LaPbKF₆ [Imm2, orthorhombic], element: F, temperature: 800, vacancies: 0 by PET-MAD corrected by r2SCAN, by classical dynamics → base-10 logarithm of the fluorine tracer diffusion coefficient (or its upper limit) in the pristine crystal at 800 K from molecular dynamics using a DFT-corrected interatomic potential -5.93 cm²/s, log F-ion conductivity (or upper bound) of the defect-free crystal at 800 K -1.12 log₁₀ of S/cm
BiKF₄ [I4₁/amd, tetragonal], element: F, temperature: 800, vacancies: 0 by PET-MAD corrected by r2SCAN, by classical dynamics → base-10 logarithm of the fluorine tracer diffusion coefficient (or its upper limit) in the pristine crystal at 800 K from molecular dynamics using a DFT-corrected interatomic potential -4.77 cm²/s, log F-ion conductivity (or upper bound) of the defect-free crystal at 800 K 0.41 log₁₀ of S/cm, activation energy of fluorine self-diffusion in the defect-free crystal from molecular dynamics with a DFT-corrected interatomic potential 0.21 eV